Relaxed structures from a DFT study of Al on In's site at the In core of the 90° Shockley partial in InP (F-43m)

They can include metastable forms and reference structures, such as a clean host or a free molecule. Learned potentials proposed many of the starting structures, and made any amorphous part.

The defect in the dipole's cell (AlIn287P288), relaxed in r2SCAN:
576
Lattice="20.4103 -20.5032 0.021 22.9027 20.5032 -0.0398 0 0 16.707" pbc="T T T"
P 11.417 -10.663 0.023
P 21.137 -7.262 0.004
P 28.303 -7.27 0.001
In 8.96 -6.35 0.017
In 23.546 -6.399 0.001
In 30.702 -6.436 0.023
P 30.782 -3.868 0.01
P 37.693 -3.932 -0.001
P 8.863 -3.792 0.013
P 23.695 -3.838 -0.002
In 3.966 -2.975 0.005
In 18.931 -2.986 0
P 19.364 -0.452 -0.005
In 1.117 0.428 0
In 8.207 0.411 -0.003
P 36.877 2.938 -0.007
P 22.071 2.99 -0.01
In 17.371 3.897 -0.008
In 24.488 3.867 -0.012
P 17.438 6.44 0.003
P 24.6 6.422 -0.006
P 31.883 6.363 0.04
In 19.829 7.28 -0.005
In 27.02 7.271 0.001
In 34.307 7.257 -0.006
P 12.646 9.78 -0.016
P 19.84 9.831 0.003
P 27.056 9.832 -0.005
In 15.039 10.618 0.031
In 22.236 10.694 -0.01
In 29.476 10.694 0.008
P 22.184 13.252 -0.015
P 29.448 13.258 -0.015
In 17.391 14.022 -0.004
In 24.589 14.107 -0.021
In 19.639 17.493 -0.031
P 3.544 -0.437 0.059
In 31.866 3.784 0.114
P 15.005 13.169 0.087
In 14.565 0.584 0.2
In 33.185 -3.089 0.289
P 33.933 -0.617 0.903
In 12.055 0.587 1.411
P 36.006 -0.629 1.743
P 12.743 -3.698 1.912
In 12.67 -6.28 2.024
P 30.05 -0.499 2.007
In 25.386 0.446 1.994
In 40.852 0.45 2.038
P 11.42 3.024 1.994
In 6.753 3.894 2.027
In 13.78 3.932 2.043
In 9.069 7.263 2.016
In 23.227 17.512 2.049
P 22.845 20.059 2.044
P 17.624 -17.504 2.089
In 20.037 -16.647 2.093
P 19.912 -14.093 2.092
P 27.082 -14.063 2.062
In 15.03 -13.261 2.099
In 22.319 -13.241 2.09
P 15.035 -10.681 2.095
P 22.285 -10.684 2.088
P 29.45 -10.694 2.07
In 31.858 -9.908 2.086
In 10.216 -9.756 2.116
In 17.464 -9.822 2.096
In 24.685 -9.823 2.087
P 31.845 -7.368 2.092
P 17.517 -7.255 2.102
P 24.72 -7.267 2.087
P 10.233 -7.169 2.103
In 19.944 -6.404 2.094
In 27.12 -6.425 2.085
P 27.227 -3.866 2.077
P 5.228 -3.81 2.105
P 20.099 -3.843 2.1
In 36.515 -3.143 2.102
In 22.523 -2.967 2.082
In 29.623 -3.041 2.095
In 7.652 -2.908 2.14
In 15.274 -2.928 2.059
P 15.909 -0.444 2.129
P 22.945 -0.427 2.062
In 4.806 0.43 2.12
In 18.28 0.425 2.111
P 4.391 2.974 2.067
P 18.503 2.982 2.082
P 25.708 2.993 2.064
In 35.545 3.724 2.08
In 28.162 3.827 2.073
In 20.896 3.854 2.083
P 35.507 6.322 2.07
P 21.004 6.411 2.085
P 28.243 6.394 2.082
P 13.838 6.467 2.079
In 30.676 7.245 2.132
In 16.242 7.258 2.093
In 23.404 7.281 2.084
P 16.244 9.804 2.115
P 23.437 9.841 2.082
P 30.707 9.826 2.096
In 18.634 10.659 2.093
In 25.848 10.702 2.081
P 18.585 13.213 2.094
P 25.815 13.263 2.071
In 20.971 14.086 2.076
In 28.231 14.133 2.076
P 20.839 16.642 2.058
In 34.225 -6.545 2.222
P 7.272 -0.367 2.231
P 33.033 2.886 2.251
P 34.167 -4.005 2.409
In 32.353 0.417 2.651
P 12.296 -0.412 3.824
In 28.829 0.428 4.04
In 37.089 0.429 3.993
P 13.856 -7.171 4.149
In 11.641 -2.878 4.084
P 26.444 -0.44 4.133
P 39.569 -0.436 4.057
In 1.145 0.434 4.146
P 14.918 2.97 4.117
P 36.85 2.973 4.15
P 7.873 3.102 4.137
In 39.29 3.843 4.131
In 10.264 3.931 4.096
P 10.257 6.473 4.112
P 24.441 16.651 4.142
In 19.64 17.527 4.134
P 21.229 -17.519 4.179
In 23.63 -16.662 4.18
P 16.275 -14.099 4.182
P 23.507 -14.108 4.177
In 25.902 -13.253 4.169
In 18.698 -13.245 4.179
P 11.42 -10.673 4.195
P 18.676 -10.685 4.179
P 25.854 -10.701 4.172
In 28.253 -9.881 4.163
In 13.832 -9.757 4.172
In 21.091 -9.831 4.177
P 21.139 -7.272 4.177
P 28.25 -7.337 4.172
In 30.661 -6.598 4.186
In 16.309 -6.361 4.185
In 23.545 -6.404 4.173
In 9.03 -6.233 4.195
P 30.642 -4.073 4.166
P 37.705 -3.904 4.204
P 16.428 -3.798 4.192
P 23.686 -3.847 4.169
P 9.065 -3.628 4.2
In 3.943 -2.987 4.184
In 18.896 -2.964 4.181
In 26.091 -2.988 4.163
P 3.553 -0.444 4.166
P 19.355 -0.432 4.244
In 14.694 0.398 4.192
In 21.786 0.437 4.181
P 29.356 2.949 4.184
P 22.083 2.988 4.166
In 17.306 3.828 4.162
In 24.501 3.857 4.156
P 17.407 6.387 4.18
P 24.615 6.42 4.165
P 31.879 6.355 4.244
In 19.801 7.248 4.173
In 34.309 7.243 4.164
In 12.653 7.282 4.166
In 27.033 7.283 4.167
P 12.641 9.823 4.173
P 19.828 9.805 4.177
P 27.08 9.852 4.165
In 15.05 10.61 4.211
In 22.223 10.678 4.171
In 29.502 10.737 4.175
P 22.176 13.236 4.163
P 29.509 13.317 4.159
In 17.394 14.042 4.188
In 24.578 14.096 4.157
In 31.849 3.776 4.333
P 15.027 13.15 4.264
In 8.358 0.585 4.386
In 32.928 -3.127 4.489
P 32.254 -0.636 5.128
In 10.844 0.588 5.654
P 30.175 -0.633 5.95
P 36.123 -0.501 6.136
In 40.828 0.435 6.147
In 29.584 -3.129 6.24
In 25.354 0.46 6.249
P 11.43 3.038 6.164
In 13.82 3.854 6.221
In 28.126 3.857 6.246
P 13.835 6.411 6.237
In 9.066 7.272 6.213
P 25.803 13.244 6.244
In 20.974 14.095 6.249
In 28.218 14.108 6.242
P 20.837 16.655 6.225
In 23.226 17.525 6.227
P 22.861 20.077 6.194
P 17.602 -17.516 6.261
In 20.022 -16.661 6.266
P 19.903 -14.103 6.269
P 27.082 -14.068 6.271
In 22.313 -13.253 6.267
In 15.07 -13.212 6.269
P 22.278 -10.694 6.267
P 29.45 -10.684 6.257
P 15.048 -10.644 6.259
In 31.854 -9.882 6.287
In 10.216 -9.76 6.283
In 17.478 -9.81 6.265
In 24.678 -9.833 6.259
P 17.527 -7.251 6.259
P 24.708 -7.279 6.263
P 31.845 -7.34 6.299
P 10.23 -7.174 6.281
In 27.111 -6.457 6.264
In 19.952 -6.402 6.263
In 12.669 -6.291 6.265
P 27.192 -3.901 6.262
P 5.203 -3.843 6.264
P 20.103 -3.847 6.258
P 12.736 -3.707 6.269
In 22.526 -2.976 6.26
In 36.507 -3.049 6.276
In 7.615 -2.921 6.268
In 15.242 -2.908 6.303
P 6.994 -0.435 6.32
P 22.948 -0.437 6.268
In 4.626 0.423 6.299
In 18.099 0.431 6.313
P 4.381 2.981 6.255
P 18.477 2.975 6.256
P 25.687 3.004 6.255
In 20.883 3.838 6.25
In 35.638 3.848 6.279
In 6.755 3.885 6.254
P 20.998 6.399 6.258
P 28.232 6.417 6.263
P 35.556 6.409 6.255
In 16.229 7.243 6.27
In 23.401 7.267 6.252
In 30.662 7.27 6.308
P 16.242 9.792 6.297
P 23.433 9.827 6.256
P 30.701 9.844 6.271
In 18.634 10.647 6.266
In 25.844 10.684 6.253
P 18.595 13.199 6.266
In 34.236 -6.533 6.367
P 15.631 -0.37 6.426
P 33.218 2.942 6.432
P 34.191 -3.988 6.486
In 33.844 0.465 6.822
P 10.582 -0.423 8.042
In 29.128 0.436 8.192
In 37.362 0.406 8.169
In 25.897 -13.207 8.347
P 25.874 -10.657 8.349
In 28.279 -9.829 8.346
P 13.886 -7.21 8.338
P 16.48 -3.837 8.348
P 23.696 -3.839 8.349
In 26.102 -2.963 8.343
In 11.271 -2.891 8.264
P 39.748 -0.452 8.278
P 26.642 -0.434 8.261
In 21.753 0.44 8.333
P 36.878 2.938 8.346
P 7.93 2.977 8.318
P 22.067 2.989 8.344
P 29.391 2.977 8.312
P 14.992 3.097 8.336
In 10.285 3.895 8.258
In 24.484 3.865 8.341
In 39.292 3.856 8.323
P 10.253 6.442 8.296
P 24.598 6.421 8.348
In 12.655 7.246 8.323
In 19.83 7.279 8.349
In 34.307 7.258 8.347
P 12.648 9.789 8.338
P 27.054 9.829 8.349
In 22.236 10.694 8.344
P 22.185 13.252 8.339
P 29.442 13.252 8.34
In 17.392 14.025 8.349
In 24.589 14.108 8.333
P 24.458 16.664 8.315
In 19.64 17.494 8.322
P 21.22 -17.521 8.357
In 23.618 -16.661 8.362
P 16.279 -14.087 8.36
P 23.512 -14.101 8.356
In 18.701 -13.236 8.359
P 11.416 -10.661 8.377
P 18.675 -10.675 8.357
In 13.84 -9.783 8.357
In 21.09 -9.824 8.355
P 21.138 -7.263 8.356
P 28.304 -7.272 8.355
In 8.952 -6.357 8.372
In 16.332 -6.391 8.353
In 23.547 -6.4 8.353
In 30.703 -6.437 8.377
P 30.783 -3.869 8.363
P 37.694 -3.93 8.352
P 8.854 -3.803 8.374
In 3.968 -2.973 8.362
In 18.926 -2.984 8.354
P 3.55 -0.435 8.432
P 19.345 -0.449 8.352
In 1.121 0.428 8.36
In 8.186 0.4 8.399
In 17.368 3.894 8.35
P 17.439 6.438 8.358
P 31.883 6.364 8.393
In 27.018 7.268 8.354
P 19.841 9.831 8.357
In 15.042 10.624 8.385
In 29.473 10.69 8.362
P 15.007 13.173 8.441
In 31.866 3.784 8.467
In 33.185 -3.089 8.642
In 14.525 0.586 8.578
P 33.933 -0.616 9.255
In 12.032 0.609 9.866
P 36.006 -0.629 10.096
P 12.742 -3.678 10.306
In 25.386 0.445 10.344
P 17.623 -17.505 10.442
In 20.036 -16.647 10.446
P 19.912 -14.093 10.445
P 27.084 -14.067 10.42
In 22.32 -13.242 10.442
P 15.035 -10.681 10.446
P 22.285 -10.684 10.44
P 29.45 -10.691 10.431
In 31.858 -9.906 10.442
In 17.464 -9.822 10.448
In 24.685 -9.823 10.44
P 31.845 -7.366 10.447
P 24.721 -7.267 10.439
In 19.945 -6.405 10.446
In 27.121 -6.426 10.438
In 12.668 -6.266 10.396
P 27.228 -3.866 10.43
In 22.524 -2.968 10.434
In 29.623 -3.041 10.448
In 15.279 -2.929 10.418
P 30.051 -0.499 10.36
P 22.945 -0.427 10.411
In 40.849 0.45 10.391
P 4.394 2.974 10.423
P 18.5 2.98 10.439
P 25.708 2.993 10.416
P 11.419 3.06 10.354
In 35.544 3.724 10.433
In 28.162 3.827 10.426
In 6.76 3.887 10.386
In 13.785 3.947 10.399
In 20.893 3.852 10.438
P 35.507 6.322 10.423
P 21.003 6.41 10.44
P 28.243 6.395 10.436
P 13.841 6.479 10.433
In 9.068 7.267 10.386
In 16.246 7.262 10.446
In 23.403 7.281 10.439
P 23.437 9.841 10.436
In 18.636 10.661 10.447
In 25.847 10.702 10.436
P 18.586 13.214 10.448
P 25.815 13.264 10.426
In 20.972 14.086 10.43
In 28.232 14.135 10.431
P 20.839 16.643 10.411
In 23.227 17.512 10.403
P 22.842 20.058 10.398
In 15.03 -13.261 10.45
In 10.217 -9.753 10.47
P 17.518 -7.256 10.452
P 10.233 -7.167 10.458
P 5.228 -3.808 10.46
P 20.1 -3.844 10.45
In 36.515 -3.143 10.456
In 7.649 -2.892 10.499
P 15.883 -0.441 10.499
In 4.82 0.43 10.498
In 18.261 0.423 10.474
In 30.677 7.245 10.486
P 16.246 9.808 10.468
P 30.708 9.827 10.45
In 34.225 -6.544 10.576
P 7.284 -0.353 10.647
P 33.033 2.886 10.604
P 34.167 -4.004 10.763
In 32.353 0.417 11.005
P 12.22 -0.327 12.329
In 37.086 0.429 12.346
P 39.566 -0.437 12.409
In 28.83 0.429 12.392
P 21.227 -17.518 12.533
In 23.629 -16.661 12.533
P 16.275 -14.101 12.533
P 23.505 -14.107 12.53
In 25.9 -13.252 12.522
In 18.697 -13.246 12.531
P 11.421 -10.674 12.549
P 18.677 -10.686 12.531
P 25.853 -10.7 12.526
In 28.251 -9.878 12.521
In 13.834 -9.761 12.525
In 21.091 -9.831 12.529
P 21.14 -7.272 12.529
P 28.249 -7.334 12.528
P 13.862 -7.177 12.504
In 30.661 -6.597 12.541
In 16.315 -6.366 12.538
In 23.545 -6.404 12.525
In 9.032 -6.229 12.549
P 30.642 -4.072 12.52
P 16.438 -3.804 12.545
P 23.687 -3.847 12.521
In 3.941 -2.987 12.538
In 18.903 -2.967 12.533
In 26.092 -2.987 12.516
In 11.621 -2.83 12.464
P 3.541 -0.445 12.524
P 26.445 -0.44 12.483
In 1.138 0.435 12.502
In 21.793 0.436 12.531
P 29.356 2.949 12.537
P 14.916 2.969 12.471
P 22.086 2.988 12.519
P 36.849 2.972 12.503
P 7.873 3.077 12.493
In 17.305 3.828 12.519
In 39.289 3.842 12.483
In 10.254 3.915 12.46
In 24.503 3.858 12.508
P 17.405 6.387 12.534
P 24.616 6.42 12.519
P 10.26 6.46 12.477
In 19.8 7.248 12.527
In 34.309 7.242 12.518
In 12.651 7.28 12.523
In 27.035 7.284 12.52
P 12.64 9.82 12.529
P 19.827 9.804 12.531
P 27.081 9.853 12.519
In 22.222 10.677 12.525
In 29.503 10.738 12.529
P 22.175 13.235 12.517
P 29.511 13.319 12.513
In 17.393 14.041 12.542
In 24.577 14.095 12.511
P 24.439 16.65 12.495
In 19.639 17.526 12.487
P 37.704 -3.905 12.558
P 9.062 -3.626 12.557
P 19.364 -0.436 12.591
In 14.672 0.401 12.568
P 31.879 6.355 12.598
In 15.049 10.608 12.565
P 15.026 13.149 12.618
In 31.849 3.776 12.687
In 32.928 -3.127 12.843
In 8.494 0.578 12.791
P 32.254 -0.636 13.482
Al 10.902 0.631 14.045
P 30.175 -0.633 14.303
P 36.123 -0.502 14.49
In 40.822 0.434 14.5
P 11.408 2.926 14.503
P 22.853 20.074 14.546
P 17.6 -17.516 14.615
In 20.02 -16.661 14.619
P 19.901 -14.103 14.623
P 27.08 -14.067 14.623
In 22.311 -13.252 14.62
In 15.072 -13.218 14.622
P 15.052 -10.651 14.61
P 22.276 -10.692 14.621
P 29.45 -10.687 14.613
In 31.853 -9.883 14.642
In 10.218 -9.76 14.637
In 17.48 -9.813 14.618
In 24.676 -9.831 14.612
P 17.532 -7.255 14.612
P 24.706 -7.277 14.617
P 10.233 -7.174 14.633
In 27.109 -6.453 14.618
In 19.955 -6.404 14.616
In 12.673 -6.295 14.615
P 27.191 -3.898 14.616
P 5.201 -3.843 14.617
P 20.108 -3.849 14.612
P 12.751 -3.713 14.609
In 29.584 -3.128 14.593
In 36.507 -3.051 14.63
In 22.53 -2.976 14.613
In 7.611 -2.915 14.619
P 7.001 -0.431 14.65
P 22.954 -0.438 14.618
In 4.635 0.427 14.641
In 25.359 0.461 14.601
P 4.381 2.984 14.607
P 18.483 2.976 14.609
P 25.69 3.005 14.608
In 13.793 3.821 14.573
In 20.888 3.84 14.603
In 35.637 3.847 14.633
In 6.757 3.886 14.596
In 28.128 3.858 14.599
P 13.821 6.383 14.591
P 20.999 6.4 14.612
P 28.233 6.418 14.617
P 35.556 6.408 14.608
In 16.216 7.227 14.623
In 9.065 7.269 14.57
In 23.402 7.268 14.606
P 23.434 9.828 14.61
P 30.702 9.845 14.625
In 18.628 10.64 14.619
In 25.845 10.685 14.607
P 18.591 13.194 14.62
P 25.804 13.244 14.598
In 20.97 14.092 14.602
In 28.219 14.108 14.595
P 20.834 16.652 14.579
In 23.223 17.524 14.58
P 31.844 -7.342 14.653
In 34.236 -6.534 14.721
In 15.256 -2.914 14.655
In 18.123 0.43 14.662
In 30.663 7.271 14.662
P 16.235 9.78 14.65
P 34.191 -3.989 14.84
P 15.664 -0.378 14.771
P 33.218 2.941 14.786
In 33.844 0.465 15.176
P 10.606 -0.386 16.232
In 29.128 0.436 16.547
In 37.361 0.405 16.523
In 11.276 -2.871 16.573
P 39.747 -0.453 16.633
P 26.642 -0.433 16.616
In 10.29 3.861 16.602
P 10.257 6.413 16.64
P 21.218 -17.521 16.709
In 23.617 -16.659 16.712
P 16.278 -14.088 16.715
P 23.509 -14.099 16.709
In 18.701 -13.236 16.714
In 25.893 -13.205 16.697
P 18.674 -10.675 16.712
P 25.872 -10.655 16.702
In 13.843 -9.793 16.707
In 21.09 -9.823 16.71
In 28.277 -9.826 16.698
P 13.894 -7.223 16.682
In 16.336 -6.394 16.705
P 16.486 -3.841 16.703
In 26.102 -2.961 16.698
In 21.767 0.441 16.685
P 7.922 2.981 16.667
P 29.391 2.978 16.666
P 14.996 3.099 16.684
In 39.292 3.856 16.678
In 12.652 7.237 16.676
P 24.457 16.664 16.668
